First-principles data

According to DFT (PBEsol), GeSiO4 in Cmmm (-1% biaxial strain in the (001) plane) has a distance from oxygen to the furthest atom in its first coordination sphere of 1.904 Å and a strain along the (001) plane normal of 0.611 %.
According to r2SCAN meta-GGA, IrWO₅ in Amm2, no. 38 (ε_[010] = -1%, uniaxial) has a distance from oxygen to the furthest atom in its first coordination sphere of 2.073 Å and an avg. transverse strain ε_T of 0.180 %.
According to DFT (PBEsol), Ce₃ZrO₈ in C2/m, no. 12 ((100) in-plane biaxial strain of -0.75%) has a distance from oxygen to the furthest atom in its first coordination sphere of 2.753 Å and a strain along the (100) plane normal of 0.873 %.
At the DFT (PBEsol) level, RbCeOSe in Pmm2, no. 25 shows a distance from oxygen to the furthest atom in its first coordination sphere of 2.185 Å.